1. In-Ga-Zn oxide (amorphous, 10:1:1 metal atomic ratio), In atom (bonded to 6 O at 2.14 to 2.33 Å), melt-quench model no. 5, without defects: r2SCAN (remark: such values missed their lab check, which had only other elements; a learned potential made the glass) ¹¹⁵In NQCC (C_Q) -136 MHz, quadrupole asymmetry parameter η 0.50
2. In-Ga-Zn oxide (amorphous, 3:2:1 metal atomic ratio), In atom (bonded to 5 O; 2.54 Å from the defect) at an O vacancy (charge +2; the missing O was bonded to 1 In, 1 Ga and 1 Zn; nearest metals Ga at 2.2 Å, In at 2.5 Å, Zn at 2.6 Å, In at 3.1 Å and Ga at 3.5 Å): LAK on r2SCAN geometries (remark: such values missed their lab check, which had only other elements; a learned potential made the glass) ¹¹⁵In NQCC (C_Q) -270 MHz
3. In-Ga-Zn oxide (amorphous, 2:1:3 metal atomic ratio), In atom (bonded to 6 O; 3.59 Å from the defect) at an O vacancy holding one H (charge +1; as H on metal; the missing O was bonded to 2 In and 2 Zn; nearest metals Zn at 1.8 Å, In at 2.0 Å, In at 2.5 Å, Zn at 2.7 Å and In at 3.5 Å): HSE06 on r2SCAN geometries (remark: such values missed their lab check, which had only other elements; a learned potential made the glass) ¹¹⁵In NQCC (C_Q) -171 MHz
4. glassy In2O3, In atom (bonded to 5 O; to 6 O without the defect; 3.89 Å from the defect) at interstitial H (charge -1; as a hydroxyl; nearest metals In at 2.5 Å, In at 2.6 Å, In at 2.6 Å, In at 2.7 Å and In at 3.0 Å): HSE06 on r2SCAN geometries (remark: such values missed their lab check, which had only other elements; a learned potential made the glass; it may ionize in a larger cell; metals trap two of the electrons, and in HSE06 such forms are almost never as stable as charge +1; includes a lasting rearrangement of the glass) ¹¹⁵In NQCC (C_Q) 201 MHz
5. amorphous indium zinc oxide with an atomic In:Zn ratio of 2:1, In atom (with a share of the trapped electrons; neighbours O at 2.10, 2.10 and 2.14 Å; nearest metal In at 2.84 Å; 1.42 Å from the defect) at an O vacancy (charge 0; the missing O was bonded to 4 In; nearest metals In at 1.4 Å, In at 2.0 Å, In at 2.4 Å, In at 2.8 Å and Zn at 3.7 Å): HSE06 on r2SCAN geometries (remark: such values missed their lab check, which had only other elements; a learned potential made the glass) ¹¹⁵In NQCC (C_Q) 217 MHz, quadrupole asymmetry parameter η 0.38
6. In-Ga-Zn oxide (amorphous, 2:3:1 metal atomic ratio), In atom (bonded to 5 O; to 6 O without the defect; 2.35 Å from the defect) at an O vacancy holding one H (charge -1; as H on metal; the missing O was bonded to 3 In and 1 Ga; nearest metals Ga at 2.0 Å, In at 2.3 Å, In at 2.3 Å, In at 2.4 Å and Ga at 2.8 Å): r2SCAN (remark: such values missed their lab check, which had only other elements; a learned potential made the glass; it may ionize in a larger cell; metals trap two of the electrons, and in HSE06 such forms are almost never as stable as charge +1; includes a lasting rearrangement of the glass) ¹¹⁵In NQCC (C_Q) -321 MHz, quadrupole asymmetry parameter η 0.78
7. amorphous In-Ga-Zn oxide (In:Ga:Zn = 2:1:2), In atom (bonded to 5 O; 3.70 Å from the defect) at an O vacancy (charge 0; the missing O was bonded to 2 In, 1 Ga and 1 Zn; nearest metals Zn at 1.5 Å, Ga at 1.6 Å, In at 2.7 Å, In at 2.7 Å and Zn at 3.2 Å): HSE06 on r2SCAN geometries (remark: such values missed their lab check, which had only other elements; a learned potential made the glass) ¹¹⁵In NQCC (C_Q) 216 MHz
8. In-Ga-Zn oxide (amorphous, 3:1:1 metal atomic ratio), In atom (bonded to 6 O; 3.92 Å from the defect) at interstitial H (charge +1; as a hydroxyl; nearest metals Zn at 2.3 Å, In at 2.6 Å, In at 2.6 Å, In at 2.6 Å and In at 3.0 Å): r2SCAN (remark: such values missed their lab check, which had only other elements; a learned potential made the glass; the structure isn't a minimum in HSE06; includes a lasting rearrangement of the glass) ¹¹⁵In NQCC (C_Q) -311 MHz, quadrupole asymmetry parameter η 0.41
9. amorphous indium zinc oxide with an atomic In:Zn ratio of 1:2, In atom (bonded to 6 O; to 5 O without the defect; 3.58 Å from the defect) at interstitial H (charge -1; as a hydroxyl; nearest metals In at 2.4 Å, Zn at 2.5 Å, Zn at 2.5 Å, In at 2.6 Å and Zn at 3.4 Å): r2SCAN (remark: such values missed their lab check, which had only other elements; a learned potential made the glass; it may ionize in a larger cell; metals trap two of the electrons, and in HSE06 such forms are almost never as stable as charge +1) ¹¹⁵In NQCC (C_Q) -298 MHz, quadrupole asymmetry parameter η 0.60
10. amorphous indium gallium oxide with an atomic In:Ga ratio of 2:1, In atom (bonded to 5 O; 3.57 Å from the defect) at an O vacancy holding two H (charge +2; as one H on metal and a hydroxyl; the missing O was bonded to 2 In and 1 Ga; nearest metals Ga at 1.9 Å, In at 2.2 Å, In at 2.2 Å, In at 3.4 Å and In at 3.7 Å): LAK on r2SCAN geometries (remark: such values missed their lab check, which had only other elements; a learned potential made the glass) ¹¹⁵In NQCC (C_Q) -172 MHz
11. In-Ga-Zn oxide (amorphous, 1:4:1 metal atomic ratio), In atom (bonded to 6 O at 2.08 to 2.44 Å), melt-quench model no. 7, without defects: r2SCAN (remark: such values missed their lab check, which had only other elements; a learned potential made the glass; the sign means little, as η is near 1) ¹¹⁵In NQCC (C_Q) -270 MHz, quadrupole asymmetry parameter η 0.90
12. amorphous indium zinc oxide with an atomic In:Zn ratio of 5:1, In atom (bonded to 6 O at 2.13 to 2.30 Å), melt-quench model no. 7, without defects: r2SCAN (remark: such values missed their lab check, which had only other elements; a learned potential made the glass) ¹¹⁵In NQCC (C_Q) 154 MHz, quadrupole asymmetry parameter η 0.58
13. In-Ga-Zn oxide (amorphous, 2:1:1 metal atomic ratio), In atom (bonded to 6 O; 3.88 Å from the defect) at an O vacancy holding one H (charge -1; as H on metal; the missing O was bonded to 2 In and 1 Ga; nearest metals In at 2.0 Å, In at 2.1 Å, Ga at 2.1 Å, Zn at 2.7 Å and Zn at 3.2 Å): HSE06 on r2SCAN geometries (remark: such values missed their lab check, which had only other elements; a learned potential made the glass; it may ionize in a larger cell; metals trap two of the electrons, and in HSE06 such forms are almost never as stable as charge +1) ¹¹⁵In NQCC (C_Q) -210 MHz
14. In-Ga-Zn oxide (amorphous, 4:1:1 metal atomic ratio), In atom (bonded to 5 O; to 6 O without the defect; 2.52 Å from the defect) at an O vacancy holding one H (charge +1; as H on metal; the missing O was bonded to 2 In, 1 Ga and 1 Zn; nearest metals Ga at 1.6 Å, Zn at 2.1 Å, In at 2.4 Å, In at 2.5 Å and Ga at 3.2 Å): LAK on r2SCAN geometries (remark: such values missed their lab check, which had only other elements; a learned potential made the glass) ¹¹⁵In NQCC (C_Q) -133 MHz
15. In-Ga-Zn oxide (amorphous, 3:1:2 metal atomic ratio), In atom (bonded to 5 O; to 6 O without the defect; 2.42 Å from the defect) at an O vacancy (charge +2; the missing O was bonded to 2 In and 1 Zn; nearest metals Zn at 2.2 Å, In at 2.3 Å, In at 2.4 Å, Zn at 2.7 Å and In at 3.0 Å): LAK on r2SCAN geometries (remark: such values missed their lab check, which had only other elements; a learned potential made the glass; includes a lasting rearrangement of the glass) ¹¹⁵In NQCC (C_Q) 239 MHz
16. amorphous In-Ga oxide (In:Ga = 3:1), In atom (bonded to 6 O; 3.93 Å from the defect) at interstitial H (charge -1; as H on metal; nearest metals Ga at 1.6 Å, In at 2.3 Å, In at 3.0 Å, Ga at 3.4 Å and In at 3.5 Å): HSE06 on r2SCAN geometries (remark: such values missed their lab check, which had only other elements; a learned potential made the glass; usually not the lowest form at this charge; includes a lasting rearrangement of the glass) ¹¹⁵In NQCC (C_Q) 212 MHz
17. amorphous indium gallium oxide with an atomic In:Ga ratio of 1:1, In atom (bonded to 5 O; to 6 O without the defect; 3.68 Å from the defect) at interstitial H (charge -1; as a hydroxyl; nearest metals In at 2.4 Å, Ga at 2.4 Å, Ga at 2.5 Å, Ga at 2.8 Å and Ga at 3.1 Å): LAK on r2SCAN geometries (remark: such values missed their lab check, which had only other elements; a learned potential made the glass; it may ionize in a larger cell; metals trap two of the electrons, and in HSE06 such forms are almost never as stable as charge +1) ¹¹⁵In NQCC (C_Q) -246 MHz
18. amorphous In-Ga oxide (In:Ga = 1:2), In atom (bonded to 5 O; 2.54 Å from the defect) at an O vacancy holding two H (charge +2; as one H on metal and a hydroxyl; the missing O was bonded to 2 Ga; nearest metals Ga at 1.8 Å, Ga at 2.0 Å, Ga at 2.7 Å, In at 3.3 Å and In at 3.5 Å): HSE06 on r2SCAN geometries (remark: such values missed their lab check, which had only other elements; a learned potential made the glass) ¹¹⁵In NQCC (C_Q) 317 MHz
19. InGaZnO4 (amorphous, quench rate = 3 K/ps), In atom (bonded to 4 O and 1 H; to 5 O without the defect; 1.35 Å from the defect) at an O vacancy with one H 2.1 Å away (charge -1; as H on metal; the missing O was bonded to 2 In, 1 Ga and 1 Zn; the metals nearest to the vacant site are In at 1.3 Å, In at 2.1 Å, Ga at 2.3 Å, Zn at 2.7 Å and Ga at 3.4 Å): r2SCAN (remark: such values missed their lab check, which had only other elements; a learned potential made the glass; metals trap two of the electrons, and in HSE06 such forms are almost never as stable as charge +1) ¹¹⁵In NQCC (C_Q) 261 MHz, quadrupole asymmetry parameter η 0.30
20. In-Ga-Zn oxide (amorphous, 5:1:3 metal atomic ratio), In atom (neighbours O at 2.06, 2.09, 2.15 and 2.19 Å; H at 1.84 Å; nearest metal Zn at 3.15 Å; 1.84 Å from the defect) at an O vacancy holding two H (charge 0; as two H on metals; the missing O was bonded to 2 In and 2 Zn; nearest metals In at 2.1 Å, Zn at 2.3 Å, In at 2.4 Å, Zn at 2.6 Å and Zn at 3.7 Å): LAK on r2SCAN geometries (remark: such values missed their lab check, which had only other elements; a learned potential made the glass) ¹¹⁵In NQCC (C_Q) -211 MHz, quadrupole asymmetry parameter η 0.61
21. In-Ga-Zn oxide (amorphous, 5:1:6 metal atomic ratio), In atom (bonded to 5 O; 2.85 Å from the defect) at interstitial H (charge +1; as a hydroxyl; nearest metals Ga at 2.6 Å, In at 2.7 Å, In at 2.8 Å, In at 2.9 Å and Zn at 3.3 Å): r2SCAN (remark: such values missed their lab check, which had only other elements; a learned potential made the glass) ¹¹⁵In NQCC (C_Q) 125 MHz, quadrupole asymmetry parameter η 0.54
22. amorphous indium zinc oxide with an atomic In:Zn ratio of 1:3, In atom (with a share of the trapped electrons; neighbours O at 2.11, 2.31, 2.34 and 2.34 Å; nearest metal Zn at 2.61 Å; 2.2 Å from the defect) at an O vacancy holding one H (charge -1; as H on metal; the missing O was bonded to 1 In and 3 Zn; nearest metals Zn at 1.9 Å, Zn at 2.1 Å, Zn at 2.1 Å, In at 2.2 Å and Zn at 3.1 Å): HSE06 on r2SCAN geometries (remark: such values missed their lab check, which had only other elements; a learned potential made the glass; it may ionize in a larger cell; metals trap two of the electrons, and in HSE06 such forms are almost never as stable as charge +1) ¹¹⁵In NQCC (C_Q) -268 MHz, quadrupole asymmetry parameter η 0.34
23. amorphous In-Ga oxide (In:Ga = 1:5), In atom (bonded to 5 O at 2.05 to 2.19 Å), defect-free, quenched sample 5: HSE06 on r2SCAN geometries (remark: such values missed their lab check, which had only other elements; a learned potential made the glass) ¹¹⁵In NQCC (C_Q) 144 MHz
24. amorphous In-Zn oxide (In:Zn = 1:1), In atom (bonded to 5 O; 2.66 Å from the defect) at an O vacancy (charge +2; the missing O was bonded to 4 In; nearest metals In at 1.7 Å, In at 2.5 Å, In at 2.7 Å, In at 2.7 Å and Zn at 3.5 Å): r2SCAN (remark: such values missed their lab check, which had only other elements; a learned potential made the glass; the structure isn't a minimum in HSE06; the sign means little, as η is near 1) ¹¹⁵In NQCC (C_Q) -206 MHz, quadrupole asymmetry parameter η 0.97
25. In-Ga-Zn oxide (amorphous, 4:2:3 metal atomic ratio), In atom (bonded to 6 O; 3.87 Å from the defect) at an O vacancy holding one H (charge -1; as H on metal; the missing O was bonded to 1 In, 1 Ga and 2 Zn; nearest metals Zn at 1.6 Å, Ga at 1.7 Å, Zn at 2.0 Å, In at 2.6 Å and Zn at 3.2 Å): HSE06 on r2SCAN geometries (remark: such values missed their lab check, which had only other elements; a learned potential made the glass; it may ionize in a larger cell; metals trap two of the electrons, and in HSE06 such forms are almost never as stable as charge +1; the sign means little, as η is near 1) ¹¹⁵In NQCC (C_Q) -287 MHz